Compound  Method  Remark  Electron barrier from the first layer into the second [eV]
interface of Ge with In0.5Ga0.5P (substrate: GaAs(110))  HSE06 with spin–orbit coupling  this method failed a lab check: barrier for electrons  0.234